Computed values

compound & space group & system & theory & remark & result \\
\hline
Al$_2$FeLaO$_6$ & R3, no. 146 & - & optB88-vdW & not the ground state; doubtful: it includes the strain energy of another functional's geometry & formation energy from the elements -2.96 eV atom⁻¹ \\
Mg6InGa5 & C2/m & (010) surface, 19.3 Å film & HSEsol & - & electronic density of states near the Fermi level (within about 0.2 eV) 0.357 states/eV per atom \\